Simulation summary

compound	case	theory	remark	calculated mean energy of the majority-spin N p level in the gap (above the valence band edge) [eV]	calculated bottom of the majority-spin N p level in the gap (above the valence band edge) [eV]	calculated top of the majority-spin N p level in the gap (above the valence band edge) [eV]	in-gap N p-level filling (majority spin) [%]	share on N of the majority-spin N p level in the gap [%]
4H-SiC (P63mc) with N on 1.56% of the Si sites (7.6×10²⁰ cm⁻³)	periodic array of neutral dopants, site beside 4 C (quasi-cubic), at the undoped r2SCAN lattice, site symmetry m, no spin-orbit coupling	r2SCAN	not checked against measurements; another form is close in energy, and other methods may prefer it	0.85	0.72	0.91	100	35
1.3×10²¹ cm⁻³ N-doped SiC (polytype 4H, P63mc, Si-site dopant fraction 2.78%)	neutral dopant in a periodic supercell, quasi-cubic site with 4 C neighbors, undoped r2SCAN lattice parameters, Cs site symmetry, without SOC	HSE06 on r2SCAN geometries	not checked against measurements; another form is close in energy, and other methods may prefer it; the valence band edge is ill-defined	0.97	0.90	1.11	100	34
3.0×10²¹ cm⁻³ N-doped SiC (polytype 4H, P63mc, Si-site dopant fraction 6.25%)	neutral dopant in a periodic supercell, quasi-cubic site with 4 C neighbors, undoped r2SCAN lattice parameters, Cs site symmetry, without SOC	TASK on r2SCAN geometries	not checked against measurements; another form is close in energy, and other methods may prefer it; the valence band edge is ill-defined	0.85	0.53	1.13	100	32
diamond (Fd-3m structure) in which nitrogen substitutes for 0.781% of the carbon atoms (1.4×10²¹ impurities per cubic centimeter)	periodic dopant array, charge state q = 0, cell fixed to the undoped r2SCAN lattice, local symmetry 3m, no SOC	LAK on r2SCAN geometries	not checked against measurements	2.40	2.16	2.55	100	27